Simulation summary

Within DFT-r2SCAN, LiAm$_2$O$_3$ (Immm, orthorhombic) is found to have an intensity reflection coefficient at 450 nm of 11 %, an intensity reflection coefficient at 550 nm of 16 %, an intensity reflection coefficient at 633 nm of 20 % and an intensity reflection coefficient at 650 nm of 20 %. Within DFT-r2SCAN, NdPt2 (Fd-3m) is found to have an intensity reflection coefficient at 450 nm of 58 %, an intensity reflection coefficient at 550 nm of 63 %, an intensity reflection coefficient at 633 nm of 60 % and an intensity reflection coefficient at 650 nm of 59 %. Within DFT-r2SCAN, LaAgAs2 (Fmm2) is found to have an intensity reflection coefficient at 450 nm of 47 %, an intensity reflection coefficient at 550 nm of 44 %, an intensity reflection coefficient at 633 nm of 42 % and an intensity reflection coefficient at 650 nm of 42 %. VNi$_2$P$_2$ (P$\bar{3}$m1, trigonal) was studied in DFT-r2SCAN, where its intensity reflection coefficient at 450 nm equals 48 %, its intensity reflection coefficient at 550 nm equals 50 %, its intensity reflection coefficient at 633 nm equals 51 % and its intensity reflection coefficient at 650 nm equals 52 %. Within DFT-r2SCAN, MnCo$_2$NiN (P4/mmm, tetragonal) is found to have an intensity reflection coefficient at 450 nm of 50 %, an intensity reflection coefficient at 550 nm of 54 %, an intensity reflection coefficient at 633 nm of 52 % and an intensity reflection coefficient at 650 nm of 51 %. Within DFT-r2SCAN, ordered Pt$_2$Ge$_{0.5}$Si$_{0.5}$ (P4/mmm, tetragonal) is found to have an intensity reflection coefficient at 450 nm of 53 %, an intensity reflection coefficient at 550 nm of 60 %, an intensity reflection coefficient at 633 nm of 63 % and an intensity reflection coefficient at 650 nm of 64 %. Within DFT-r2SCAN, BaRh$_2$GeP (I4mm, tetragonal) is found to have an intensity reflection coefficient at 450 nm of 36 %, an intensity reflection coefficient at 550 nm of 45 %, an intensity reflection coefficient at 633 nm of 43 % and an intensity reflection coefficient at 650 nm of 44 %. Within DFT-r2SCAN, LaZrPd$_4$Al$_2$ (P$\bar{6}$m2, hexagonal) is found to have an intensity reflection coefficient at 450 nm of 44 %, an intensity reflection coefficient at 550 nm of 41 %, an intensity reflection coefficient at 633 nm of 40 % and an intensity reflection coefficient at 650 nm of 40 %. La$_2$NiPd$_3$Al$_2$ (P3m1, trigonal) was studied in DFT-r2SCAN, where its intensity reflection coefficient at 450 nm equals 43 %, its intensity reflection coefficient at 550 nm equals 52 %, its intensity reflection coefficient at 633 nm equals 50 % and its intensity reflection coefficient at 650 nm equals 50 %. Within DFT-r2SCAN, Pt$_2$AlSi (P2$_1$/m, monoclinic) is found to have an intensity reflection coefficient at 450 nm of 52 %, an intensity reflection coefficient at 550 nm of 49 %, an intensity reflection coefficient at 633 nm of 50 % and an intensity reflection coefficient at 650 nm of 50 %. L11 PtAg (R$\bar{3}$m, rhombohedral) was studied in DFT-r2SCAN, where its intensity reflection coefficient at 450 nm equals 51 %, its intensity reflection coefficient at 550 nm equals 59 %, its intensity reflection coefficient at 633 nm equals 65 % and its intensity reflection coefficient at 650 nm equals 66 %. Au$_3$InGaSn (P2$_1$/m, monoclinic) was studied in DFT-r2SCAN, where its intensity reflection coefficient at 450 nm equals 77 %, its intensity reflection coefficient at 550 nm equals 80 %, its intensity reflection coefficient at 633 nm equals 80 % and its intensity reflection coefficient at 650 nm equals 80 %. HfRhIrIn (F-43m) was studied in DFT-r2SCAN, where its intensity reflection coefficient at 450 nm equals 40 %, its intensity reflection coefficient at 550 nm equals 40 %, its intensity reflection coefficient at 633 nm equals 50 % and its intensity reflection coefficient at 650 nm equals 50 %. Ca$_2$AuBi (P4/mmm, tetragonal) was studied in r²SCAN+rVV10, where its intensity reflection coefficient at 450 nm equals 46 %, its intensity reflection coefficient at 550 nm equals 70 %, its intensity reflection coefficient at 633 nm equals 76 % and its intensity reflection coefficient at 650 nm equals 76 %. Ba2Mg17 (R-3m) was studied in DFT-r2SCAN, where its intensity reflection coefficient at 450 nm equals 79 %, its intensity reflection coefficient at 550 nm equals 79 %, its intensity reflection coefficient at 633 nm equals 79 % and its intensity reflection coefficient at 650 nm equals 79 %. Sr$_2$Pd$_4$AgSb$_3$ (P$\bar{4}$m2, tetragonal) was studied in DFT-r2SCAN, where its intensity reflection coefficient at 450 nm equals 40 %, its intensity reflection coefficient at 550 nm equals 49 %, its intensity reflection coefficient at 633 nm equals 52 % and its intensity reflection coefficient at 650 nm equals 51 %. Hf4AuGaN2 (P-6m2) was studied in DFT-r2SCAN, where its intensity reflection coefficient at 450 nm equals 50 %, its intensity reflection coefficient at 550 nm equals 53 %, its intensity reflection coefficient at 633 nm equals 56 % and its intensity reflection coefficient at 650 nm equals 57 %. strontium (Sr) (P6$_3$/mmc, hexagonal) was studied in DFT-r2SCAN, where its intensity reflection coefficient at 450 nm equals 60 %, its intensity reflection coefficient at 550 nm equals 64 %, its intensity reflection coefficient at 633 nm equals 66 % and its intensity reflection coefficient at 650 nm equals 65 %. Within DFT-r2SCAN, Sc$_3$Ga$_4$Al$_2$ (C2/m, monoclinic) is found to have an intensity reflection coefficient at 450 nm of 53 %, an intensity reflection coefficient at 550 nm of 52 %, an intensity reflection coefficient at 633 nm of 56 % and an intensity reflection coefficient at 650 nm of 57 %. Within DFT-r2SCAN, K$_3$Os$_2$P$_3$ (P2$_1$/m, monoclinic) is found to have an intensity reflection coefficient at 450 nm of 27 %, an intensity reflection coefficient at 550 nm of 26 %, an intensity reflection coefficient at 633 nm of 25 % and an intensity reflection coefficient at 650 nm of 26 %. Fe4Pd5Pt (P4/mmm) was studied in DFT-r2SCAN, where its intensity reflection coefficient at 450 nm equals 60 %, its intensity reflection coefficient at 550 nm equals 63 %, its intensity reflection coefficient at 633 nm equals 66 % and its intensity reflection coefficient at 650 nm equals 66 %. La2Ga (Pnma) was studied in DFT-r2SCAN, where its intensity reflection coefficient at 450 nm equals 63 %, its intensity reflection coefficient at 550 nm equals 63 %, its intensity reflection coefficient at 633 nm equals 61 % and its intensity reflection coefficient at 650 nm equals 61 %. CaRhGa$_4$ (Pmma, orthorhombic) was studied in DFT-r2SCAN, where its intensity reflection coefficient at 450 nm equals 63 %, its intensity reflection coefficient at 550 nm equals 61 %, its intensity reflection coefficient at 633 nm equals 60 % and its intensity reflection coefficient at 650 nm equals 60 %. Within DFT-r2SCAN, VRh$_2$Ir (Ama2, orthorhombic) is found to have an intensity reflection coefficient at 450 nm of 72 %, an intensity reflection coefficient at 550 nm of 72 %, an intensity reflection coefficient at 633 nm of 69 % and an intensity reflection coefficient at 650 nm of 68 %.